Simulation summary

Q: What does r2SCAN+rVV10 give for the orthorhombic HfSi2(010)/hexagonal WC(10-10) interface, lattice match 2?
A: The separation work is 4.03 J/m², the shortest distance across the interface is 1.86 Å and the V_CPD is -1.31 eV.

Q: What does r2SCAN+rVV10 give for the fcc Ag(111)/orthorhombic BaSi2O5(100) interface (remark: this method failed a lab check: work of separation)?
A: The separation work is 0.333 J/m².

Q: What does r2SCAN+rVV10 with HSE06 band edges give for orthorhombic P2O5(100) on a rhombohedral GaF3(10-14) substrate?
A: The valence band offset of P2O5 with respect to GaF3 is 1.45 eV and the conduction band offset of P2O5 with respect to GaF3 is 1.30 eV.

Task: estimate the r²SCAN result for N2Ti4Zn (space group Cmcm).
Answer: density ρ 5.51 g cm⁻³, energy relative to the most stable decomposition products 16 meV/atom, cohesive energy 5.54 eV/atom and density of states at the Fermi level 0.34 per eV per atom